Computed values

Crystal & Theory & Most stable charge with Fermi level in mid gap [e] \\
\hline
Co_Mo with an adjacent S vacancy in freestanding single-layer 2H-MoS₂ & r2SCAN+rVV10 & 0.00 \\
2N_Se (adjacent sites, opposite Se planes) in freestanding 1L 2H-WSe₂ & r2SCAN+rVV10 & 0.00 \\
Ag_W in free-standing monolayer 2H-WS₂ & r2SCAN+rVV10 & 0.00 \\